Computed values

ScFeO3 in Amm2, no. 38 by HSE06 hybrid DFT (remark: not the ground state; doubtful) → calculated E_g 2.65 eV
TiMo3Si2C6 in P3m1, -1.5% uniaxial strain along [0001] by HSE06 hybrid DFT → calculated E_g 0.00 eV
ordered Ga0.2In0.8P0.4As0.6 in Imm2, no. 44 by r²SCAN50 → calculated E_g 2.91 eV
YMgPt2Sb2 in P-4m2, no. 115 by TM → calculated E_g 0.00 eV
InAl2NP2 in I-4m2, no. 119, -1.5% uniaxial strain along [001] by TPSSh → calculated E_g 1.05 eV
In3AsSb2 in P63mc, no. 186 by DFT (PBEsol) → calculated E_g 0.00 eV
SnSi2 in I41/amd, no. 141, +1.6% biaxial strain in the (110) plane by r2SCAN meta-GGA → calculated E_g 0.19 eV
Li3BrICl in Cc, no. 9 by GW (G0W0@r²SCAN) → calculated E_g 7.01 eV
MgCd2S2Se in Imm2, no. 44 by MN12-SX → calculated E_g 2.32 eV
ordered Mg0.75Zn0.25Te in P-43m, no. 215 by HSE06 hybrid DFT → calculated E_g 2.75 eV
Y2RuNiZn in Imm2, no. 44 by DFT (PBEsol) → calculated E_g 0.00 eV
HfRuIrAl in F-43m, no. 216, +1% uniaxial strain along [111] by GW (G0W0@HSE06) → calculated E_g 0.72 eV
BaAgBi in P-6m2, no. 187, on the lattice of BaAgSb by HSE06 hybrid DFT → calculated E_g 0.00 eV
chalcopyrite CuAlS2 in I-42d, no. 122, at 4 GPa by M08-SO → calculated E_g 5.35 eV [experiment: CuAlS2 (I-42d) at ambient pressure: band gap 3.4 eV]
Sr3Al2O6 in I4/mmm, no. 139 by HISS → calculated E_g 4.49 eV [experiment: Sr3Al2O6 (Pa-3): band gap 6.3 eV]
Hf6NbCr2In3 in Cmmm, no. 65 by HSE06 hybrid DFT → calculated E_g 0.00 eV